First-principles data

compound & symmetry & case & method & remark & result \\
\hline
CuAu-I Ga₀.₅Al₀.₅As & - & zinc on the gallium site, an ordered alloy & r2SCAN with HSE06 band edges & this method missed its lab check & highest stable charge 0.00 e; lowest stable charge -1 e \\
pair of neutral Ti and Lu atoms in vacuum & - & lowest electronic state found, head-on collision, by centre-of-mass energy & scalar-relativistic r2SCAN & not checked against measurements; r2SCAN's free Ti atom has a configuration that isn't the lowest in CCSD(T) & distance of closest approach (at 1 eV) 1.882 Å; distance of closest approach (at 3 eV) 1.741 Å; distance of closest approach (at 10 eV) 1.533 Å; distance of closest approach (at 30 eV) 1.309 Å; distance of closest approach (at 100 eV) 1.049 Å \\
RuCp2 adsorbed on Si(111), with one H on each top Si atom & - & coverage 0.87 per nm², intact & rev-vdW-DF2//r2SCAN+rVV10 & not checked against measurements & adsorption energy (negative if bound) -0.39 eV \\
the reaction SiH3OC(CH3)(CHC(CH3)(O))* → SiH2OC(CH3)(CHC(CH3)(O))* + H* on Ir(211) & - & - & r2SCAN+rVV10//rev-vdW-DF2 & not checked against measurements; a lower, chelated state may have been missed; a pose with a barely broken bond is lower & reaction energy (each species adsorbed separately) -1.83 eV \\
free-standing (100) slab of monoclinic (P21/c) Hf₀.₅Zr₀.₅O₂ with 3 cation layers & - & Hf and Zr in alternate planes, bare & HSE06 on r2SCAN+rVV10 geometries & not checked against measurements; it may have no barrier to the lower form; only metastable; the k-mesh can miss a band edge & electron affinity (from the bulk band edge, face with the higher vacuum level) 3.38 eV; electron affinity (from the bulk band edge, face with the lower vacuum level) 2.17 eV \\
a free-standing (110) film of 8 cation layers cut from tetragonal (P42/nmc) HfO2 & - & indexed on a 3.6 × 3.6 × 5.2 Å cell, with 2 H2O taken up on each face per 26 Å² cell & r2SCAN+rVV10 & not checked against measurements; it may have no barrier to the lower form; sensitive to the arrangement of H; only metastable & magnitude of the difference between its faces' vacuum levels 0.01 eV; change in ionisation energy from the bare film (from the bulk band edge, mean of both faces) -2.26 eV \\
α-quartz SiO₂ & P3₂21 & pair made of an oxygen self-interstitial and an oxygen self-interstitial, in its lowest form at each charge & HSEsol & depends on the cell's size; not checked against measurements & relaxation volume (charge 0) 44.6 Å³ \\
fluorinated (10-10)-oriented wurtzite ZnO, fluorine areal density 11.9×10¹⁴ cm⁻² & - & reaction Zn(N2H4)2* + 2 F* → Zn vacancy + ZnF2(N2H4)2(g) at a top Zn atom (originally bonded to 4 F and 1 O), 1.34 nm² cell & rev-vdW-DF2//r2SCAN+rVV10 & not checked against measurements; a state may be metastable; the surface is metastable, as it has a lower form & desorption energy of the etch product 3.00 eV \\
amorphous In-Zn oxide (In:Zn = 2:1) & - & O atom (neighbours Zn at 2.04 Å (which has 5 O), In at 2.08 Å (5 O), In at 2.14 Å (6 O), Zn at 2.22 Å (5 O)), defect-free, quenched sample 1 & r2SCAN ΔSCF & not checked against measurements; a learned potential made the glass & core-level O 1s binding-energy shift (relative to its element's mean in the defect-free film) -0.48 eV \\
zb-Al₀.₆₇Sc₀.₃₃N:Gd with Gd on 4.17% of cation sites & - & stress-free, one quasi-random Al30Sc16Gd2N48 cell & r2SCAN meta-GGA & not checked against measurements & energy relative to the wurtzite phase 120.2 meV per formula unit \\
heterophase boundary joining fcc Ir(111) to C2/m-structured CuAl(010) & - & listed from the bottom up, matched at 21:2 surface cells, strained by up to 1.6%, each crystal's close-packed rows turned from the last one's by 3° & RPBE & the same calculation in r2SCAN missed its lab check; an idealized interface & work of adhesion (between the lower Ir and the upper CuAl) 3.50 J/m² \\
a-InGaO (In:Ga = 3:1) & - & Ga atom (bonded to 4 O; 3.30 Å from the defect) at an O vacancy holding one H (charge -1; as H on metal; the missing O was bonded to 2 In and 2 Ga; nearest metals Ga at 2.0 Å, In at 2.2 Å, In at 2.4 Å, Ga at 2.5 Å and Ga at 3.3 Å) & LAK on r2SCAN geometries & such values missed their lab check; a learned potential made the glass; it may ionize in a larger cell; metals trap two of the electrons, and in HSE06 such forms are almost never as stable as charge +1; includes a lasting rearrangement of the glass & quadrupole coupling C_Q of ⁷¹Ga 8.7 MHz \\